Simulation summary

single Ni impurity in organosilicate low-k glass (SiCOH) with one methyl group for each three Si, charge state +1, averaged over cells by PBEsol on r²SCAN geometries (remark: not checked against measurements; the glass is a bond-switching model; an electronic state is unsure; a saddle is unconfirmed; a lower path may be missing) → energy barrier to migrate 10 Å from the most stable site 0.86 eV
added indium atom in densified amorphous SiO2, charge state +1, averaged over cells by DD-PBE0 on r²SCAN geometries (remark: not checked against measurements; the glass is a bond-switching model) → energy barrier to migrate 10 Å from the most stable site 2.46 eV
iridium interstitial in amorphous SiOCN with 11% hydrogen, charge state 0, averaged over cells by HSE06 on r²SCAN geometries (remark: not checked against measurements; the glass is a bond-switching model; a lower path may be missing) → energy barrier to migrate 10 Å from the most stable site 3.24 eV
Ir atom inserted into amorphous Ta3N5, charge state +1, averaged over cells by r²SCAN+rVV10 on r²SCAN geometries (remark: not checked against measurements; a learned potential made the glass; a lower path may be missing; an electronic state is unsure) → energy barrier to migrate 10 Å from the most stable site 2.57 eV
an extra Ru atom in amorphous La2Hf2O7, charge 0, mean over cells by HSE06 on r²SCAN geometries (remark: not checked against measurements; a learned potential made the glass) → energy barrier to migrate 10 Å from the most stable site 2.56 eV
silver interstitial in amorphous SiBCN with 8% hydrogen, charge state +1, averaged over cells by DD-PBE0 on r²SCAN geometries (remark: not checked against measurements; the glass is a bond-switching model; the guest binds to a flaw of the glass in some cells; the glass settles at the lowest site, which raises the barrier) → energy barrier to migrate 10 Å from the most stable site 1.46 eV
Ba atom inserted into amorphous La2O3, charge state +2, averaged over cells by DD-PBE0 on r²SCAN geometries (remark: not checked against measurements; a learned potential made the glass; the glass settles at the lowest site, which raises the barrier; a lower path may be missing) → energy barrier to migrate 10 Å from the most stable site 4.32 eV
Ni atom inserted into amorphous ZrSiO4, charge state +2, averaged over cells by PBEsol on r²SCAN geometries (remark: not checked against measurements; a learned potential made the glass) → energy barrier to migrate 10 Å from the most stable site 1.76 eV
interstitial Ag in a-C:H (36 at.% H), charge state 0, averaged over cells by DD-PBE0 on r²SCAN geometries (remark: not checked against measurements; the glass is a bond-switching model; charge or spin leaves the guest in some cells; an electronic state is unsure; may be too low, as a lower state was found; a lower path may be missing) → energy barrier to migrate 10 Å from the most stable site 1.38 eV
extra Ru atom in organosilicate glass (SiCOH), CH2 bridge fraction 25%, charge state 0, averaged over cells by DD-PBE0 on r²SCAN geometries (remark: not checked against measurements; the glass is a bond-switching model; an electronic state is unsure; a lower path may be missing) → energy barrier to migrate 10 Å from the most stable site 1.58 eV
ruthenium interstitial in amorphous SiOCN with 11% hydrogen, charge state 0, averaged over cells by PBEsol on r²SCAN geometries (remark: not checked against measurements; the glass is a bond-switching model; a saddle is unconfirmed; an electronic state is unsure; a lower path may be missing) → energy barrier to migrate 10 Å from the most stable site 2.35 eV
K atom inserted into amorphous SnO2, charge state +1, averaged over cells by DD-PBE0 on r²SCAN geometries (remark: not checked against measurements; a learned potential made the glass) → energy barrier to migrate 10 Å from the most stable site 3.74 eV